At the r2SCAN+D3(BJ) level, Al4Se3SCl4 (P3m1) shows an energy of formation of -1.41 eV/atom.
According to AM05, the Zr-Ru-Zn compound Zr2RuZn (P4/mmm) has a volume of 17.3 Å³/atom.
At the PBEsol level, the Y-Ir-Al compound YIrAl2 (Cmcm) shows an energy of formation of -0.84 eV/atom.
According to HISS, SrAgO2 (strontium silver oxide) (P4/mmm) (uniaxial ε_[001] = +1.6%, ε⊥ = 0) has a density of states within about 0.2 eV of the Fermi level of 0.121 states/eV per atom, an energy relative to the unstrained cell of 1.672 meV/atom and a uniaxial stress, positive in tension of 2.318 GPa.
According to rVV10, KCaSb (potassium calcium antimonide) (P4/nmm) (remark: doubtful) has a mean electron mass of 0.23 m_e.
At the optPBE-vdW level, O1-NiO2 (under uniaxial strain of -0.75% in the [1-100] direction) shows a volume of 10.2 Å³/atom.
At the SCAN+rVV10 level, the Y-Co-Ni-Sn compound YCo2Ni2Sn (Cmmm) shows a net moment of 0.66 μB/atom.
At the HISS level, Hf2ZrAgN (hafnium zirconium silver nitride) (P4/mmm) shows a volume of 17.3 Å³/atom.